Computed values

PBEsol on HSE06 geometries gives the In<sub>Si</sub>–Ga<sub>Si</sub> complex in diamond cubic Si (charge -1, spin 1/2, about C3v symmetry, nucleus: Si with 4 Si at 2.34 to 2.36 Å, 6.19 Å from the atom with the most spin, mean of 3 alike) (remark: the isotropic part lacks core polarization) a ²⁹Si Fermi contact term of -12.1 MHz and a ²⁹Si dipolar hyperfine coupling T (A∥ = a<sub>iso</sub> + 2T) of -3.16 MHz.
r²SCAN on HSE06 geometries predicts that the v<sub>Si</sub>–Mg<sub>Si</sub> complex in 4H-SiC (4H polytype, charge +1, spin 3/2, on the quasi-cubic site of Si and the quasi-cubic site of Si, about C1 symmetry, nucleus: Si with 4 C at 1.84 to 1.89 Å, 1.84 Å from the atom with the most spin) (remark: a state with opposed spins is lower; the ground state is unsure; the isotropic part lacks core polarization) has a ²⁹Si Fermi contact term of 12.0 MHz and a ²⁹Si dipolar hyperfine coupling T (A∥ = a<sub>iso</sub> + 2T) of 0.25 MHz.
DD-PBE0 on HSE06 geometries gives the C<sub>Si</sub>–As<sub>Si</sub> complex in quartz (SiO<sub>2</sub>) (P3<sub>2</sub>21) (charge 0, spin 1/2, about C1 symmetry, nucleus: Si with 4 O at 1.61 to 1.62 Å, 3.18 Å from the atom with the most spin) (remark: this charge is never the stable one; the isotropic part lacks core polarization) a ²⁹Si Fermi contact term of -1.90 MHz and a ²⁹Si dipolar hyperfine coupling T (A∥ = a<sub>iso</sub> + 2T) of -1.95 MHz.
DD-PBE0 on HSE06 geometries gives the O<sub>i</sub>–Si<sub>N</sub> complex in β-Si<sub>3</sub>N<sub>4</sub> (P6<sub>3</sub>/m) (charge 0, spin 1/2, on the N site with 3 Si at a mean 1.74 Å, about C1 symmetry, nucleus: Si with 4 N at 1.71 to 1.74 Å, 3.44 Å from the atom with the most spin) (remark: this charge is never the stable one; the isotropic part lacks core polarization) a ²⁹Si Fermi contact term of -5.56 MHz and a ²⁹Si dipolar hyperfine coupling T (A∥ = a<sub>iso</sub> + 2T) of -0.40 MHz.